We ran r²SCAN+rVV10 on LiGaO₂ (Pmc2₁, No. 26) and found that its bulk modulus is 104 GPa.
We ran DFT-r2SCAN on Ru₄B₃ (P6₃mc, No. 186) and found that its bulk modulus is 317 GPa.
When BSe (R3m, No. 160) is calculated with r²SCAN+rVV10, the bulk modulus is 52 GPa.
We ran DFT-r2SCAN on MgTiN2 (R-3m) and found that its bulk modulus is 218 GPa.
When CuMg₁₅Ni₁₆O₃₂ (I4/mmm, No. 139) is calculated with r²SCAN+U, the bulk modulus is 190 GPa.
We ran r²SCAN+rVV10 on Co₂Ga₂Rh₃Te₈ (P3̄m1, No. 164) and found that its bulk modulus is 53 GPa.
We ran DFT-r2SCAN on RaSnO₃ (Pm3̄m, No. 221) and found that its bulk modulus is 152 GPa.
We ran DFT-PBEsol on LaAc₂GaN₃ (P2₁, No. 4) and found that its bulk modulus is 103 GPa.
We ran DFT-r2SCAN on Sc3B2C3 (Cmmm) and found that its bulk modulus is 147 GPa.
We ran r²SCAN+rVV10 on AgCuAl₂O₄ (R3̄m, No. 166) and found that its bulk modulus is 185 GPa.
When TaGaSb (P4/nmm, No. 129) is calculated with DFT-r2SCAN, the bulk modulus is 134 GPa.
We ran DFT-PBEsol on A15 Ta₃Ge (Pm3̄n, No. 223) and found that its bulk modulus is 205 GPa.